Ge4Te4SSe3 in Cm, no. 8 | DFT (LDA) | density of states within about 0.4 eV of the Fermi level 0.437 states/eV per atom